With HSE06, we obtain for Cd₃MnTe₄ [R3m] a D_calc of 5.394 g cm⁻³, an average distance from each atom to its closest neighbor of 2.815 Å, a lattice parameter a of 4.621 Å, a cell length c of 45.08 Å and a mean distance between the manganese site and the 4 closest atoms of 2.787 Å.